compound & space group & system & functional & remark & result \\
\hline
CuZnS2 & P3m1 & +1% biaxial strain in the (0001) plane & PET-MAD-S 1.6 (machine-learned potential) & - & energy relative to the unstrained cell 1.501 meV/atom; mean in-plane stress, positive in tension 1.279 GPa \\
half-Heusler BiNiLu & - & -1% biaxial strain in the (001) plane & DFT-PBE & - & energy relative to the unstrained cell 2.603 meV/atom; mean in-plane stress, positive in tension -1.874 GPa \\
SnGeSi$_{2}$O$_{8}$ & C2 & -2.4% biaxial strain in the (100) plane & DFT-PBE & - & energy relative to the unstrained cell 2.984 meV/atom; mean in-plane stress, positive in tension -0.949 GPa \\
V2NbN3 & P-6 & +0.75% biaxial strain in the (0001) plane & PET-OMAD-S (machine-learned potential) & - & energy relative to the unstrained cell 2.010 meV/atom; mean in-plane stress, positive in tension 4.399 GPa \\
In$_{7}$P$_{4}$As$_{3}$ & Cm & +1.2% biaxial strain in the (001) plane & DFT-PBEsol & - & energy relative to the unstrained cell 2.501 meV/atom; mean in-plane stress, positive in tension 1.425 GPa \\
Ba$_{2}$HfZrO$_{6}$ (barium hafnium zirconium oxide) & P4/mmm & -2.4% biaxial strain in the (110) plane, other dimensions held & SCAN & - & energy relative to the unstrained cell 24.20 meV/atom; mean in-plane stress, positive in tension -11.26 GPa \\
CdZnSSe & Pmm2 & +2% biaxial strain in the (010) plane, other dimensions held & DFT (LDA) & - & energy relative to the unstrained cell 8.464 meV/atom; mean in-plane stress, positive in tension 2.793 GPa \\
FeB2 & Pnma & +2% biaxial strain in the (010) plane, other dimensions held & PET-OMat-S+D3(BJ) (machine-learned potential) & - & energy relative to the unstrained cell 12.86 meV/atom; mean in-plane stress, positive in tension 13.93 GPa \\
Sn$_{3}$GeSi$_{2}$N$_{8}$ & Imm2 & +3.38% shear strain between [001] and [010] & MACE-MPA-0+D3(BJ) (machine-learned potential) & - & energy relative to the unstrained cell 5.511 meV/atom; shear stress 4.758 GPa \\
LiF & Fm-3m & +1.6% uniaxial strain along [001] & DFT-PBEsol & - & energy relative to the unstrained cell 0.564 meV/atom; uniaxial stress, positive in tension 1.508 GPa \\
InGa$_{2}$AlO$_{6}$ (indium gallium aluminum oxide) & R3 & -2.4% biaxial strain in the (0001) plane & SevenNet-0 (machine-learned potential) & - & energy relative to the unstrained cell 15.21 meV/atom; mean in-plane stress, positive in tension -9.928 GPa \\
HgCd$_{3}$Se$_{2}$Te$_{2}$ & Pmm2 & -3% biaxial strain in the (001) plane, other dimensions held & DFT (LDA) & - & energy relative to the unstrained cell 21.07 meV/atom; mean in-plane stress, positive in tension -3.819 GPa \\
In$_{7}$P$_{5}$As$_{2}$ & R3m & +0.5% biaxial strain in the (0001) plane & DFT-PBE & - & energy relative to the unstrained cell 0.493 meV/atom; mean in-plane stress, positive in tension 0.590 GPa \\
hafnium titanate & I$\bar{4}$m2 & +0.75% shear strain between [110] and [001] & DFT-PBE & doubtful: the cells may differ in a second way, such as a distortion that only some of them made, so their differences needn't come from the stated change & energy relative to the unstrained cell -1.611 meV/atom; shear stress 0.522 GPa \\
Ga$_{4}$N$_{2}$PAs & I$\bar{4}$2m & +1% biaxial strain in the (110) plane & DFT-r2SCAN & - & energy relative to the unstrained cell 2.403 meV/atom; mean in-plane stress, positive in tension 2.431 GPa \\
RuNiGe$_{2}$ (ruthenium nickel germanide) & Pmn2$_{1}$ & -3% biaxial strain in the (010) plane & PET-OMat-S+D3(BJ) (machine-learned potential) & - & energy relative to the unstrained cell 13.58 meV/atom; mean in-plane stress, positive in tension -5.045 GPa \\